First-principles data

Task: estimate the PET-OMAD-S (machine-learned potential) result for Ca4AgAuN2 (space group C2/m) (2 + 2 superlattice).
Answer: volume 19.3 Å³ per atom

Task: estimate the v2-sregTM result for MgAgCa₂ (space group #11).
Answer: DOS near EF (about ±0.4 eV) 0.757 states/eV per atom